Simulation summary

When C_{N} in CaGaN in P4/nmm, no. 129 (1 in 8) is calculated with GGA-PBEsol (remark: doubtful: the k-mesh, or the interpolation on it, may be too coarse), the density of states within about 0.4 eV of the Fermi level is 0.209 states/eV per atom.
We ran r²SCAN on Si substituting for Sb (5-fold site) in SrCu2Sb2 in Cmme (1 in 12) and found that its lattice constant a is 6.392 Å, its lattice constant b is 6.456 Å, its lattice constant c is 10.68 Å, its mean distance from the doped site to its 5 nearest neighbours is 2.366 Å and its change in volume per atom is -1.779 %.